Compound; Symmetry; Case; Functional; Average DOS within approximately ±0.2 eV of the Fermi level [states/eV per atom]
tetragonal Mg3Ca; I4/mmm, tetragonal; on the lattice of Mg3Y; hybrid DFT (HSE06); 0.488